First-principles data

[DFT (PBEsol)] Bi diffusion along the fcc Cu Σ3[1-10](111) STGB (remark: the same calculation in r2SCAN missed its lab check): migration barrier of the pair of substitutional Bi and a vacancy on Cu sites (along [1-10]) = 0.89 eV, migration barrier of the pair of substitutional Bi and a vacancy on Cu sites (along [11-2]) = 0.89 eV